DFT results

DD-RSH-CAM run on 1T-HfS2, Be-on-Hf substitution (BeHf) finished: ε(0/2−) − Ev = 0.98 eV, Ec − ε(0/2−) = 1.08 eV
HSE06 run on diamond cubic Si, Al–C defect pair (Al(Si)–C(i)), total magnetization (μB): 0 for q = +1, 1 for q = 0, metastable minimum for q = +1 (remark: the same atoms are lower as another defect; one charge would lose its carrier to a band) finished: ε(1+/0) − Ev = -0.08 eV, Ec − ε(1+/0) = 1.22 eV
r2SCAN+rVV10 on rescaled r2SCAN geometries run on IrO2 (P42/mnm), S interstitial (S(i)), host O forced off its site and replaced there by S, exposed to 1 bar S2 gas, compound formation suppressed (remark: not checked against measurements) finished: common logarithm of the equilibrium S-to-host atom ratio in solid solution at 100 °C = -53.4, common logarithm of the equilibrium S-to-host atom ratio in solid solution at 400 °C = -32.0, common logarithm of the equilibrium S-to-host atom ratio in solid solution at 800 °C = -22.1
r2SCAN+rVV10 run on (allyl)(cyclopentadienyl)palladium adsorbed on bare Cu(111), undissociated, 1.14 molecules/nm² (remark: partly dissociated, with a bond stretched by over 18%) finished: largest-magnitude change in C-C bond length on adsorption (signed) = 0.062 Å, largest C-H bond length change upon adsorption = 0.041 Å
r2SCAN+rVV10 run on low-cristobalite SiO2(101) (single-silanol coverage: 4.9 nm⁻²), band of the antisymmetric Zr-N stretch of N bonded to two C and Zr (mixed with the rock of CH3 bonded to N; one mode per cell) at the reacting site after the step Hf-O-H* + Zr(NMe2)4 → Hf-O-Zr(NMe2)3* + HNMe2 (earlier: HfCl4 binds at O-H and loses Cl as HCl, then H2O replaces the grafted group's Cl with OH, releasing HCl (three times)), cell area 1.6 nm² (remark: such values missed their lab check in r2SCAN+rVV10; the product may have lower forms) finished: harmonic normal-mode frequency = 547 cm^-1, harmonic freq. (deuterated, H → D) = 491 cm^-1
HSE06 on r2SCAN geometries run on GaP (F-43m), Zn interstitial at the P-core 30° Shockley partial dislocation, Burgers vector 1/6⟨112⟩, line along ⟨110⟩, glide plane (111), core structure: glide set, with its core atoms paired along the line, one defect per 15.4 Å of line (remark: the same calculation in r2SCAN missed its lab check in Si) finished: binding energy to the dislocation (positive = attractive) for a mid-gap Fermi level, charge state 0 at the core and +2 in the bulk = 2.51 eV, binding energy to the dislocation in charge state 0 (positive = attractive) = 2.80 eV
r2SCAN+rVV10 run on pristine Ru(0001) slab, band of the C-H stretch of CH bonded to two C and Ru (the higher in wavenumber of 2 such; one mode per cell) at the reacting site after the step Cu(acac)2 → Cu(acac)* + acac*, cell area 1.0 nm² (remark: the product may have lower forms) finished: average bond length for the stretching mode = 1.085 Å, Cartesian interatomic force constant along the bond = 31.8 eV/Å²
RPBE//r2SCAN+rVV10 run on Ge(110), H-capped at every top Ge atom, with Cl in place of 0.7 H per nm², reaction H(surface) + HCl(g) → Cl(surface) + H2(g), 1.36 nm² surface cell (remark: r2SCAN+rVV10 missed its lab check on metals) finished: mean reaction energy between zero coverage and this coverage = -0.52 eV
PBE0-D3(BJ) on r2SCAN+rVV10 geometries run on amorphous GeSe2 network, reaction Ge-Se + NH3 → Ge-NH2 + H-Se of one molecule with one Ge-Se bond, breaking one 2.37 Å bond, chosen for its low saddle-point energy, between an attacked Ge with 4 Se ligands and a leaving Se linking 2 Ge at an angle of 101° (remark: a learned potential made the glass) finished: calculated gamma-point energy gap of the simulation cell before exposure to the molecule = 2.39 eV, calculated zone-center band gap of the supercell with the intact molecule next to the reaction site = 2.38 eV, calculated Eg (supercell, Γ, product state) = 2.34 eV
r2SCAN+rVV10 run on amorphous Na2Si2O5, one H2 molecule, at one cell's bottleneck, in a ring of 2 Na, 4 Si and 6 O atoms, centred 2.25 Å from the nearest atom of the undisturbed glass, closest contact H to O 2.10 Å (remark: a learned potential made the glass; one of the path's saddles is unconfirmed, so the barrier may be too low) finished: site-to-site jump distance across the barrier = 3.8 Å, maximum net displacement of a glass atom in the jump over the barrier = 0.2 Å, energy barrier for that single jump from its higher-energy side at coarser settings = 0.29 eV, hopping barrier for that one jump from its deeper minimum, using coarser settings = 0.31 eV
r²SCAN run on ZrC (Fm-3m), Mg interstitial (Mg(i)) finished: partial charge on magnesium from Bader analysis = 1.54 e, Mg magnetic moment = 0 μB, trace of the relaxation volume tensor = 17.7 Å^3, d_min(Mg-C) = 2.08 Å, d_min(Mg-Zr) = 2.36 Å
HSE06 run on HfO2 (Pca21), Y on Hf's site next to interstitial H, in its lowest form at each charge (remark: not checked against measurements) finished: ε(1+/0) − Ev = 0.46 eV, d(ET − EV)/dp, +1/0 level = -6 meV/GPa, pressure coefficient of the energy separation from the (+1/0) level up to the CBM = 15 meV/GPa
HSE06 run on B-Nb2O5 (C2/c), Ni interstitial (Ni(i)), using elemental reference phases for the atomic chemical potentials (remark: a lower state may be missing; a hybrid suits this metal reservoir poorly; not checked against measurements) finished: defect formation energy at the valence band maximum (q = 0) = 1.35 eV
r2SCAN + transition-state theory run on substitutional Cl on the O site in amorphous Ga-Zn-O (Ga:Zn = 5:1), averaged over sites (remark: a learned potential made the glass; not checked against measurements; a lower hop is often missed; one hop doesn't show how mobile it is) finished: log10 ν for the lowest-barrier Cl move to another site, ν in s⁻¹, q = +1, at 100 °C = -9.2, log10 ν for the lowest-barrier Cl move to another site, ν in s⁻¹, q = +1, at 250 °C = -2.8, log10 ν for the lowest-barrier Cl move to another site, ν in s⁻¹, q = +1, at 400 °C = 0.7
r²SCAN run on Ru-site Co at the commensurate RuAl(110)/TiN(111) heterointerface, Ti-terminated on the TiN side, one solute per 1.64 nm² of interface, lattice-matched at 13:21 surface cells with a 11.3° twist, mismatch strain of 1.7% and -1.2% taken up by TiN (remark: not checked against measurements; an idealized interface, with no sites tried inside the TiN; the conductor would break within itself first) finished: E_seg^FS, substitutional solute from bulk RuAl to the RuAl fracture surface (negative = bound) = -0.30 eV
PBEsol run on Mn/Pt(111) (single adatom, 3% biaxial tensile strain) (remark: the same calculation in r2SCAN+rVV10 missed its lab check on metal adatoms) finished: ΔE_ads from the free atom (negative = exothermic) = -4.501 eV